Simulation summary

With r²SCAN, we obtain for a Σ13(320) GB in Mo a GB energy of 1.96 J m⁻², a volume expansion per unit boundary area of 0.224 Å and a GB resistance-area product (RA) of 0.6607 fΩ m².
With r²SCAN (on a learned potential's structure, coarse mesh), we obtain for a Σ3(112) grain boundary in Cu a GB energy of 0.674 J m⁻².
With r²SCAN, we obtain for the Rh Σ11(332) grain boundary a GB energy of 1.20 J m⁻², a volume expansion per unit boundary area of 0.233 Å and a GB resistance-area product (RA) of 0.3095 fΩ m².